compound & space group & method & remark & energy relative to the Pna21 ordering [meV atom⁻¹] \\
\hline
BeZnTe2 & Cm & HSEsol & doubtful: it includes the strain energy of another functional's geometry & 25.47 \\
BeSiN$_{2}$ & Pca2$_{1}$, #29 & r2SCAN+rVV10 & doubtful: it includes the strain energy of another functional's geometry & 112.4 \\
AgInTe$_{2}$ & Pca2$_{1}$, #29 & rVV10 & doubtful: it includes the strain energy of another functional's geometry & 48.13 \\
CdHgS$_{2}$ & Cm, #8 & r²SCAN & - & -0.544 \\